compound & space group & case & functional & remark & result \\
\hline
tetragonal Sc2CoIn & P4/mmm & wavelength: 633, thickness: 10 & PBEsol, from the optical spectrum & - & free-carrier plasma frequency ω_p 4.14 eV \\
Co3Ni4 & I4/mmm & - & r²SCAN & - & calculated density 9.22 g cm⁻³; energy relative to competing phases 19 meV per atom; E_coh 4.69 eV/atom; electronic density of states at the Fermi level N(E_F) 0.88 per eV per atom \\
triclinic Ag2CrF8 & P-1 & - & r²SCAN & - & magnetization M 0.18 μB/atom \\
Zr3Ti2Ga3 & P63/mcm & - & r²SCAN+DMFT at 600 K with a fixed double counting & with mostly assumed scattering & electronic thermal conductivity κ_e in the paramagnetic state at 600 K from DMFT 12.5 W m⁻¹ K⁻¹ \\
TlNbSe2 & P-6m2 & - & r²SCAN, from the optical spectrum & - & free-carrier plasma frequency ω_p 1.65 eV \\
tetragonal ordered Mg0.2Zn0.8S & I-4 & temperature: 300 & r²SCAN & - & r2SCAN BTE lattice thermal conductivity along c at 300 K 19.56 W m⁻¹ K⁻¹ \\
hexagonal Ca3AlN3 & P63/m & - & Boltzmann equation in the hybrid HSE06 & - & coherence fraction κ_C/κ_L at 300 K (HSE06, BTE) 4.89 %; anisotropy factor κ_lat(max)/κ_lat(min) at T = 300 K from the BTE with the HSE06 hybrid functional 1.39; lattice thermal conductivity along the least conductive direction at 300 K (BTE, HSE06) 6.74 W m⁻¹ K⁻¹; average fractional linewidth Γ/ω at T = 300 K from the HSE06 phonon BTE 1.53 %; HSE06 lattice thermal conductivity κ_lat at 300 K, averaged over x, y and z 7.62 W m⁻¹ K⁻¹ \\
MnGa2O4 & Fd-3m & (100) surface & r²SCAN & - & surface energy 1.29 J m-2 \\